First-principles data

Task: estimate the r2SCAN+rVV10//rev-vdW-DF2 result for the surface reaction cyclo[CCCH(O)CHCH](a) → CCHCHCH(C)O(a) on the Ru(10$\bar{1}$1) facet (remark: not checked against measurements).
Answer: surface reaction energy ΔE, each adsorbate in its own cell -0.77 eV

Task: estimate the r2SCAN meta-GGA result for a N–N defect pair (N$_{\mathrm{O}}$–N$_{\mathrm{O}}$) in monoclinic HfO$_{2}$ (space group P2$_{1}$/c, monoclinic) (charge +2, at a 3-fold site of O, C1 symmetry, atom: one of the defect's two N, with 1 N and 3 Hf as neighbours) (remark: the ground state's spin is unsure).
Answer: on-site force constant along the stiffest axis (all other atoms fixed) 55.0 eV/Å², self-force constant along the middle principal axis with the rest of the lattice frozen 13.1 eV/Å² and on-site force constant along the softest direction (all other atoms fixed) 9.01 eV/Å²

Task: estimate the RPA@PBEsol//r2SCAN+rVV10 result for SiMe3Cl adsorbed on TiN(111), with a full layer of O in the places of the next N (molecular adsorption, coverage 1.08 nm⁻²) (remark: not checked against measurements; an idealized termination).
Answer: adsorption energy (negative if bound) -0.33 eV

Q: What does r2SCAN+rVV10 give for a free-standing (101) film of 4 cation layers cut from polar orthorhombic (Pca21) ZrO2 (polar axis c, with 1 × (OH⁻ added on the positive face and H⁺ added on the negative face) per 37 Å² cell) (remark: not checked against measurements)?
A: The average bond length d$_{avg}$ in cation layer 1 counted from the face on the positive side of the polarization is 2.085 Å, the average bond length d$_{avg}$ in cation layer 2 counted from the face on the positive side of the polarization is 2.174 Å, the average bond length d$_{avg}$ in cation layer 3 counted from the face on the positive side of the polarization is 2.156 Å and the average bond length d$_{avg}$ in cation layer 4 counted from the face on the positive side of the polarization is 2.081 Å.

Task: estimate the ωB97M-V/C-PCM//B3LYP-D4 result for SiF$_{3}$–OSi(OH)$_{3}$ + H2O (aqueous Si–O cleavage assisted by H$_{2}$SO$_{4}$, SiO$_{2}$ cluster model) (associative route in 1 M pre-associated etchant with 3 extra explicit solvent waters) (remark: this method missed its lab check; the vibrations don't confirm a saddle).
Answer: free energy of the Si–O bond-breaking transition state TS4 relative to the isolated reactants at 25 °C 48.5 kJ mol⁻¹

Task: estimate the r2SCAN+rVV10 result for a single Cu adatom on Mo(110) with Zn in a quarter of its top layer (remark: the added element's arrangement is assumed).
Answer: d$_{min}$(adatom–Zn) at the lowest-energy adsorption site 2.36 Å, Δz from the clean surface's topmost atom, at the most stable binding site 1.54 Å, Bader charge at the most stable site -0.27 e and size of the adatom's Hirshfeld spin moment at its lowest-energy binding site 0.00 μ_B

Q: What does DD-PBE0 on HSE06 geometries give for a C–B defect pair (C$_{\mathrm{i}}$–B$_{\mathrm{Si}}$) in 4H-SiC (4H polytype, charge 0, spin 1/2, on the hexagonal site of Si, about Cs symmetry, nucleus: C with 1 B at 1.58 Å and 3 Si at 1.86 to 1.95 Å, 2.49 Å from the atom with the most spin, mean of 2 alike)?
A: The isotropic HFCC for ¹³C is 47.2 MHz, the dipolar part of the ¹³C hyperfine interaction, (A∥ − A$_{iso}$)/2 is 3.29 MHz and the Voronoi spin population of the atom is 0.035 electrons.

Task: estimate the scalar-relativistic ωB97M-V result for an isolated neutral H–Pt atom pair (lowest electronic state found, classical scattering, repulsive part of the potential, vs. center-of-mass energy) (remark: not checked against measurements).
Answer: σ$_{m}$ at 100 eV 1.16 Å², σ$_{m}$ at 300 eV 0.593 Å², σ$_{m}$ at 1000 eV 0.233 Å² and σ$_{m}$ at 3000 eV 0.0860 Å²

Task: estimate the r2SCAN meta-GGA result for a Zn atom (bonded to 4 O; 3.75 Å from the defect) at an O vacancy holding one H (charge +1; as H on metal; the missing O was bonded to 3 Ga; nearest metals Ga at 1.8 Å, Ga at 2.0 Å, Ga at 2.3 Å, Ga at 3.3 Å and Zn at 3.4 Å) in amorphous gallium zinc oxide with an atomic Ga:Zn ratio of 2:1 (remark: not checked against measurements; a learned potential made the glass; without the cell's charged background, about 0.2 eV higher per unit of positive charge; with the core hole its sign may differ).
Answer: Zn 1s XPS binding energy shift (initial-state approximation) referenced to the mean of all Zn sites in the defect-free film -0.01 eV and initial-state Zn 1s core-level shift (CLS) from the same atom's binding energy in the pristine structure 0.01 eV

Q: What does transition-state theory on ωB97M-V//r2SCAN+rVV10 give for the reaction O-SiH2(NEt2)* → O-SiH2(NHEt)* + CH2=CH2 (alkene elimination; following O-H* + SiH2(NEt2)2 → O-SiH2(NEt2)* + HNEt2; the grafted Si is bonded to one O of the surface) on α-cristobalite SiO2(101) with 4.9 single silanols per nm² (1.63 nm² cell) (remark: not checked against measurements)?
A: The log₁₀ of the first-order rate constant for barrier crossing at 100 °C, in s⁻¹ is -16.5, the log₁₀ of the first-order rate constant for barrier crossing at 200 °C, in s⁻¹ is -10.3, the log₁₀ of the first-order rate constant for barrier crossing at 300 °C, in s⁻¹ is -6.2 and the log₁₀ of the first-order rate constant for barrier crossing at 400 °C, in s⁻¹ is -3.4.

Q: What does r2SCAN+rVV10 give for the reaction Si-N + HF → Si-F + H-N of one molecule with one Si-N bond in Si$_{36}$N$_{22}$C$_{28}$H$_{54}$ model of a-SiCN:H at 39 at% H (at one 1.77 Å bond picked for a low transition state, with the attacked Si bonded to 1 H and 3 N, and the leaving N to 1 H and 2 Si at angles of 114° and 126° to the bond, at the transition state) (remark: the glass is a bond-switching model; the highest of 2 saddles)?
A: The imaginary wavenumber ν̃‡ with the spectator glass atoms fixed is 141 1/cm, the Si···N separation of the attacked centre and the leaving atom is 1.94 Å, the distance between the attacked Si and the F of the molecule is 2.55 Å, the F(molecule)–H(transferred) distance is 1.90 Å and the distance d(N–H) between the leaving and transferred atoms is 1.03 Å.

Task: estimate the r2SCAN meta-GGA result for a Zn atom (bonded to 4 O; 3.92 Å from the defect) at an O vacancy holding one H (charge +1; as H on metal; the missing O was bonded to 2 Ga and 1 Zn; nearest metals Ga at 1.8 Å, Zn at 1.9 Å, Zn at 2.5 Å, Ga at 3.2 Å and Zn at 3.6 Å) in amorphous gallium zinc oxide with an atomic Ga:Zn ratio of 1:2 (remark: such values missed their lab check; a learned potential made the glass; includes a lasting rearrangement of the glass).
Answer: ⁶⁷Zn quadrupole coupling C_Q (eQV_zz/h) 27.1 MHz and electric field gradient asymmetry parameter 0.80